Simulation summary

formula  space group  theory  mean Bader charge (Li) [e]  mean Bader charge (V) [e]  mean Bader charge (Ru) [e]
LiV4Ru5  P4/mmm  DFT (r2SCAN)  0.82  1.13  -1.07